First-principles data

| Compound | Case | Functional | Remark | Result |
|---|---|---|---|---|
| α-cristobalite SiO2(101) with 4.9 single silanols per nm² | reaction O-AlMe2* + OH → O-AlMe(CH2)* + H2O (hydrogen abstraction by a radical; following O-H* + AlMe3 → O-AlMe2* + CH4; the grafted Al is bonded to one O and one OH of the surface), 1.63 nm² cell | r²SCAN+rVV10 | - | net change over the step in the simulation cell's out-of-plane dipole (positive outwards, initial surface to final surface, any gas-phase product removed) 0.03 e Å |
| wurtzite-type GaN with calcium substituted on 16.7% and silicon on 16.7% of the cation sites | σ = 0, Ga$_{32}$Ca$_{8}$Si$_{8}$N$_{48}$ SQS (one configuration), homogeneous P reversal, wurtzite → h-BN-like → inverted wurtzite | r²SCAN+rVV10 | - | transition-state cell volume normalised by the number of cation sites 23.17 Å3; (c/a)_TS 1.375; calculated band gap (at the transition state) 1.38 eV |
| a-InGaZnO$_{4}$ (low density, 5.24 g/cc) | O atom (neighbours Ga at 1.86 Å (which has 4 O), Ga at 1.87 Å (4 O), In at 2.23 Å (5 O)), sample 3, generated by quenching, no defect introduced | HSE06 ΔSCF on r²SCAN geometries | not checked against measurements; a learned potential made the glass | O 1s chemical shift in binding energy, referenced to the average of all O sites in the defect-free film 0.53 eV |
| NiAl(110) (CsCl structure type) covered by a thin melt-quenched Al$_{2}$O$_{3}$ overlayer | 48×10¹⁴ atoms/cm² in the layer, 2-sample average, 93 Å² lateral cell | LAK + Boltzmann transport | the same calculation in r2SCAN missed its lab check on pure metals; a learned potential made the layer | non-specularity 1 − p of electron scattering (0 if specular) 0.663; surface-scattering contribution to the resistivity–thickness product per surface, thick-film limit, averaged over current directions 9.23 μΩ cm nm; surface-scattering contribution to the resistivity–thickness product per surface, thick-film limit, current along [001] 6.00 μΩ cm nm; surface-scattering contribution to the resistivity–thickness product per surface, thick-film limit, current along [1-10] 12.47 μΩ cm nm |